Computed values

Crystal; Symmetry; Functional; Result
La2U2O7; No. 227; r2SCAN+U; volume 16.0 A^3/atom
Cu2FeIrO4; P-3m1; r2SCAN+U; "G 44.4 GPa; elastic modulus (E) 123 GPa; lateral contraction ratio ν 0.38; crystal density 7.67 g/cm3; modulus of hydrostatic compression 163 GPa; universal anisotropy factor AU 1.9"